DFT results

* Mg2SnGeO6 (R3), neutral Ge vacancy, 40-atom cell, from the pure elements: MACE-MPA-0 (machine-learned potential) formation energy E_f 10.63 eV
* ordered Mg0.75Zn0.25O (Cmmm), neutral Mg vacancy (V_Mg) (site 1 of 2), 32-atom cell, from the pure elements: DFT-PBE formation energy E_f 7.69 eV
* NbW2MoSe8 (Pmm2), neutral W vacancy (site 2 of 2), 24-atom cell, from the pure elements: r2SCAN+rVV10 formation energy E_f 5.07 eV
* Hf3ZrS8 (C2/m), neutral S vacancy (site 3 of 4), 24-atom cell, from the pure elements: DFT-PBE (remark: doubtful: it includes the strain energy of another functional's geometry) formation energy E_f 3.81 eV
* GeO6Si2 (C2), neutral O vacancy (V_O) (site 3 of 3), 36-atom cell, from the pure elements: DFT-PBEsol formation energy E_f 5.44 eV
* CTa (P6_3mc), neutral C vacancy (V_C) (site 2 of 2), 32-atom cell, Ta-rich: DFT-PBEsol formation energy E_f 1.43 eV
* AsPRu (Pmn2_1), neutral As-on-Ru antisite (As_Ru), 24-atom cell, from the pure elements: DFT-PBEsol formation energy E_f 4.04 eV
* Al6AsP5 (P-4m2), neutral P-on-As antisite (P_As), 48-atom cell, from the pure elements: DFT-PBE (remark: doubtful: it includes the strain energy of another functional's geometry) formation energy E_f -0.38 eV
* Hf3Si2 (P4/mbm), neutral Si vacancy, 30-atom cell, Hf-rich: PET-OMAD-S (machine-learned potential) formation energy E_f 1.02 eV
* C3GeSi8 (P3m1), neutral Ge-on-Si antisite (Ge_Si) (site 5 of 8), 36-atom cell, from the pure elements: DFT-PBEsol (remark: doubtful) formation energy E_f 0.44 eV
* AlAs3GaIn (P3m1), neutral Al-on-As antisite (Al_As) (next to 3 Al and 1 Ga), 24-atom cell, from the pure elements: DFT (LDA) (remark: doubtful: it includes the strain energy of another functional's geometry) formation energy E_f 2.63 eV
* GeMg4O8Si (P3m1), neutral O vacancy (V_O) (site 4 of 4), 28-atom cell, from the pure elements: SevenNet-l3i5 (machine-learned potential) formation energy E_f 4.16 eV
* Sn3GeO8 (Cmmm), neutral O vacancy (site 1 of 3), 48-atom cell, from the pure elements: MACE-MPA-0 (machine-learned potential) formation energy E_f 4.37 eV
* W2MoSi6 (C222), neutral W vacancy, 36-atom cell, from the pure elements: DFT-PBEsol (remark: doubtful: it includes the strain energy of another functional's geometry) formation energy E_f 2.57 eV
* Ni3PtSi4Ti4 (Pm), neutral Ni vacancy (V_Ni) (site 1 of 3), 24-atom cell, from the pure elements: DFT (LDA) (remark: doubtful: it includes the strain energy of another functional's geometry) formation energy E_f 2.64 eV
* ILaS4Sc2 (P4/mmm), neutral Sc vacancy (V_Sc), 32-atom cell, from the pure elements: r2SCAN+D3(BJ)-ATM (remark: doubtful: it includes the strain energy of another functional's geometry) formation energy E_f 8.33 eV
* ScInN2 (Pmm2), neutral N vacancy (site 2 of 6), 24-atom cell, from the pure elements: MACE-MPA-0 (machine-learned potential) formation energy E_f 2.60 eV
* ordered AlSb0.25As0.75 (P-42m), neutral Al-on-As antisite (Al_As) (site 2 of 2), under +1.5% of biaxial strain in the (001) plane, 64-atom cell, from the pure elements: DFT-PBEsol formation energy E_f 3.17 eV
* gamma-Co2O4Si, neutral Si vacancy (V_Si), 28-atom cell, from the pure elements: DFT-PBE formation energy E_f 5.39 eV
* ordered Sn0.25Si0.25Ge0.5 (Pmm2), neutral interstitial Li (Li_i), 32-atom cell, from the pure elements: DFT-PBE (remark: doubtful: it includes the strain energy of another functional's geometry) formation energy E_f 0.06 eV
* CGe3Si2 (P3m1), neutral Si-on-C antisite (Si_C), 24-atom cell, from the pure elements: MACE-MPA-0 (machine-learned potential) formation energy E_f -1.55 eV
* fluorite-type H2Lu, neutral Lu vacancy (V_Lu), 24-atom cell, Lu-rich: vdW-DF-C09 (remark: doubtful: it includes the strain energy of another functional's geometry) formation energy E_f 3.70 eV
* gamma-InSe (R3m), neutral Se vacancy (site 1 of 2), 28-atom cell, Se-rich: PBE+D3 (remark: doubtful: it includes the strain energy of another functional's geometry) formation energy E_f 2.17 eV
* Rb4VS4 (P-43m), neutral V vacancy, 36-atom cell, from the pure elements: DFT-PBE formation energy E_f 1.49 eV